compound & space group & functional & result \\
\hline
cesium trichlorogermanate & Cmc2$_1$, no. 36 & HSE06, with r²SCAN's spin-orbit correction & theoretical photodiode band gap 2.26 eV \\
(310) Na$_2$Mg$_2$Al(PO$_4$)$_3$ surface & C2, no. 5 & DFT (r2SCAN) & E$_{surf}$ 0.7 J m⁻² \\